{"compound": "InNiSb", "space_group": "F-43m", "method": "WC", "ΔH_f [eV/atom]": -0.19}
{"compound": "Pt3Au7", "space_group": "Amm2, #38", "method": "r2SCAN", "remark": "doubtful: it includes the strain energy of another functional's geometry", "ΔH_f [eV/atom]": 0.04}
{"compound": "Sn2Ge4SeTe5", "space_group": "C2/m, #12", "method": "PBEsol", "ΔH_f [eV/atom]": -0.17}
{"compound": "Rb2BaSiSe4", "space_group": "I-42m, #121", "method": "MACE-MPA-0 (machine-learned potential)", "ΔH_f [eV/atom]": -1.13}
{"compound": "SnMo2Se2Te4", "space_group": "P3m1, #156", "method": "LDA", "remark": "doubtful: it includes the strain energy of another functional's geometry", "ΔH_f [eV/atom]": -0.15}
{"compound": "Fe5Co4Pt", "space_group": "P4/mmm, #123", "method": "MACE-MPA-0 (machine-learned potential)", "ΔH_f [eV/atom]": -0.06}
{"compound": "ordered Cd0.5Hg0.5BeS2", "space_group": "I-42m, #121", "method": "PBEsol", "ΔH_f [eV/atom]": -0.69}
{"compound": "In4Al3NP6", "space_group": "R3m, #160", "method": "PBEsol", "ΔH_f [eV/atom]": -0.26}
{"compound": "Na4HgP2", "space_group": "R-3m, #166", "method": "LDA", "remark": "doubtful: it includes the strain energy of another functional's geometry", "ΔH_f [eV/atom]": -0.36}
{"compound": "Rh7Ni2", "space_group": "P-31m, #162", "method": "MACE-MPA-0 (machine-learned potential)", "ΔH_f [eV/atom]": 0.03}
{"compound": "BaFeSbO6", "space_group": "P312", "method": "AM05", "remark": "doubtful: it includes the strain energy of another functional's geometry", "ΔH_f [eV/atom]": -1.68}
{"compound": "Tl3AsSeS2", "space_group": "Cm, #8", "method": "r2SCAN", "remark": "doubtful: it includes the strain energy of another functional's geometry", "ΔH_f [eV/atom]": -0.39}
{"compound": "Cu2Bi", "space_group": "P63/mmc", "method": "MS-PBEl", "ΔH_f [eV/atom]": 0.35}
{"compound": "Ti8Ir3Ag", "space_group": "P4/mmm, #123", "method": "HSE06", "remark": "doubtful: it includes the strain energy of another functional's geometry", "ΔH_f [eV/atom]": -0.65}
{"compound": "CaBF5", "space_group": "Pmn21", "method": "WC", "ΔH_f [eV/atom]": -3.39}
{"compound": "ordered Ba1.5Sr0.5ZnO3", "space_group": "C2, #5", "method": "PBEsol", "ΔH_f [eV/atom]": -2.23}
{"compound": "PdIn2", "space_group": "Fm-3m", "method": "SCAN", "remark": "doubtful: it includes the strain energy of another functional's geometry", "ΔH_f [eV/atom]": -0.49}
{"compound": "PtSnMoSe6", "space_group": "P3m1", "method": "r2SCAN+rVV10", "ΔH_f [eV/atom]": -0.39}
{"compound": "Y5AsSe4", "space_group": "Immm, #71", "method": "HSE06", "ΔH_f [eV/atom]": -1.98}
{"compound": "BeCu4S5", "space_group": "R3m", "method": "PET-OMat-S (machine-learned potential)", "ΔH_f [eV/atom]": -0.34}
{"compound": "AgIn2AsSe2", "space_group": "I-4m2, #119", "method": "MS0", "ΔH_f [eV/atom]": -0.36}
{"compound": "RuCu3Al4", "space_group": "Cmmm, #65", "method": "r2SCAN", "ΔH_f [eV/atom]": -0.41}
{"compound": "C12H4At4Se2S4", "space_group": "P-1", "method": "r2SCAN+rVV10", "ΔH_f [eV/atom]": 0.26}
{"compound": "TaSn4S8Se2", "space_group": "P3m1, #156", "method": "r2SCAN+rVV10", "ΔH_f [eV/atom]": -0.64}